Calculated properties

We ran HSE on CsAuCaTe2 in Cmme (remark: without LO-TO splitting) and found that its highest-frequency Γ mode without LO–TO splitting is 227 cm⁻¹.

We ran GGA-PBEsol on monoclinic PbSiO4 in P2/c (remark: without LO-TO splitting) and found that its highest-frequency Γ mode without LO–TO splitting is 792 cm⁻¹.